{"compound": "Cl6HPuRb2", "space_group": "P-1, no. 2", "method": "r2SCAN+rVV10 shifted to the HSE06 gap", "threshold energy for direct absorption of 1 per micrometer [eV]": 4.00, "calculated absorption edge offset above E_g [eV]": 0.35, "threshold energy for direct absorption of 10 per micrometer [eV]": 6.34, "direct optical absorption coefficient α at λ = 589 nm [per μm]": 0.00, "ideal PCE at 0.5 μm absorber thickness (direct transitions only) [%]": 0.1}
{"compound": "Co2IrNi3", "space_group": "Cmmm, no. 65", "method": "r²SCAN", "imaginary part of the interband dielectric function at 3 eV": 17, "imaginary part of the interband dielectric function at 5 eV": 5.0}
{"compound": "IrRhY4", "space_group": "C2/c, no. 15", "method": "r²SCAN", "electric field gradient V_zz at Rh [×10²¹ V/m²]": 10.6, "asymmetry parameter η of the Rh EFG tensor": 0.63}
{"compound": "LiMnF4", "space_group": "I41md", "method": "r2SCAN+U shifted to the HSE06 gap", "refractive index perpendicular to the c axis at 589 nm": 1.55, "refractive index n_c at 589 nm": 1.63}